DFT results

clean AlN(10-10), reaction C3H8(g) → CH(CH3)2* + H* (dissociative adsorption; CH(CH3)2 goes to the Al atom and H to the N atom) at two top atoms that face each other across a trough (bare Al and bare N), 1.23 nm² cell
functional: r²SCAN+rVV10
outward dipole moment of the cell at the transition state relative to the unreacted surface: 0.18 e Å
change in the cell's outward dipole with the products adsorbed, from the surface before the step: 0.06 e Å

reaction iPr-amd* → CH3CH(CH3)NCCH3* + CH3CH(CH3)N* on Al/Cu-terminated η2-CuAl(001) (axes b < c < a), iPr-amd: N,N'-diisopropylacetamidinate
functional: RPBE//rev-vdW-DF2
energy barrier for the surface reaction from the adsorbed initial state: 1.43 eV

hydroxylated monoclinic HfO2(-111), with 2.3 terminal OH and 2.3 bridging OH per nm², C atom (bonded to 3 H and Si; C-Si 1.87 Å) of intact adsorbed SiMe2Cl2, coverage 0.76 per nm²
functional: r²SCAN on r²SCAN+rVV10 geometries
remark: partly dissociated, with a bond stretched by over 18%; at best metastable, as a reacted form is lower
Bader atomic charge q(C) in the electronic ground state: -0.71 e
final-state partial charge on C from Bader analysis, including the charge of the core hole: -1.42 e
increase in the adsorbate's Bader electron population with the core hole (an overestimate of the charge transfer): 0.13

H-passivated Si(111) surface with one H per top-layer Si, ordered monolayer of the alkene C8H3F5 (Si-H* + R-CH=CH2 → Si-CH2CH2R*, R = pentafluorophenyl), 2.61 molecules per nm², 1 per cell
functional: optB88-vdW on rev-vdW-DF2 geometries
remark: this kind of calculation missed its lab check; such changes were mostly too negative
WF shift vs. uncoated substrate (flat-band vacuum-level step): 0.86 eV

V_O in a-In-Si-Zn-O (In:Si:Zn = 3:1:2), mean over sites
functional: DD-PBE0
remark: a learned potential made the glass; leaves out levels buried in the valence band, so may be too shallow; some of its traps are shallow in r2SCAN, and may ionise in a larger cell
occupied Kohn–Sham defect level relative to the CBM, q = 0: -2.12 eV

perovskite SrHfO3 with 1 Sr vacancy and 1 O vacancy in 8 formula units, lowest arrangement found, stress-free, space group Pm, pseudocubic axes a ≤ b ≤ c
functional: LDA
remark: the same calculation in r2SCAN+rVV10 missed its lab check
Δε_soft/ε_ion along c: 0.16

Ir(C5H7O2)3 adsorbed on O-modified Ir(211) (5.5 O adatoms per nm²), 1.82 nm² cell, acac: acetylacetonate
functional: rev-vdW-DF2
remark: this method missed its lab check on clean surfaces; the layer rearranges into a higher form than its reference, and a lower one may exist; the search may have missed a lower arrangement of the layer
binding energy to the surface (negative if bound): -2.08 eV
ΔΔE_ads vs. clean surface (positive = weaker binding): 1.15 eV

adatom-bearing Ni(111), reaction Ni(CO)2* → Ni(CO)2(g) at the added Ni atom (originally bonded to 3 Ni), 1.30 nm² cell
functional: RPBE//r²SCAN+rVV10
remark: not checked against measurements
E_des(etch product): 1.40 eV

the gas-phase oxidative addition Rh(C2H4)2(acac) + HBr → RhH(C2H4)2(acac)Br, acac: acetylacetonate
functional: PBE0-D3(BJ)//ωB97X-D3(BJ)
remark: the same calculation in ωB97M-V missed its lab check on activation energies; part of the path wasn't followed, so the barrier may be higher
H(TS) − H(separated reactants) at 298 K on the singlet (S = 0) surface: 23.5 kJ mol⁻¹

cristobalite-like GeSe₂ (space group I4̄2d), C_Se center
functional: DD-RSH-CAM
charge-state transition level (+1/−1) referenced to the VBM: 1.07 eV
charge-state transition level (+1/−1) under the CBM: 1.78 eV

adsorbed SiHCl₃ on the silicon-terminated (101̄2) surface of NbSi₂ already bearing 3.9 N(CH₃)₂ per square nanometer, 1.53 nm² cell
functional: r²SCAN+rVV10//rev-vdW-DF2
remark: the same calculation in rev-vdW-DF2 missed its lab check on clean surfaces; an adsorbed state may be short-lived
ΔΔE_ads vs. clean surface (positive = weaker binding): -0.02 eV

Se-doped InSb (F-43m, 4.5×10²⁰ cm⁻³, 3.12% of Sb sites substituted), periodic array of neutral dopants, at the undoped r2SCAN+rVV10 lattice, no spin-orbit coupling
functional: TASK on r²SCAN geometries
remark: not checked against measurements
penetration of the Fermi level into the rigid conduction band of the undoped host filled with as many electrons: 0.994 eV
rigid-band density of states at the Fermi level of the undoped host at the same electron concentration: 2.8e+21 per eV per cm³